Calculated properties

crystal & case & functional & ground-state partial charge on Hf from Bader analysis [e] & net Bader charge of the core-ionized hafnium atom, core-hole charge included [e] & initial-state Hf 4f7/2 CLS range over like atoms (max − min) [eV] \\
\hline
hydroxylated monoclinic HfO2(-111), with 2.3 terminal OH and 2.3 bridging OH per nm² & surface Hf atom (bonded to 6 O, and to O of the adsorbate; 1.6 Å below the adsorbate-free surface's top heavy atom; one of 2 alike) beside intact adsorbed SiPh(OMe)3, coverage 0.76 per nm² & r²SCAN on r²SCAN+rVV10 geometries & 2.67 & 2.82 & 0.12 \\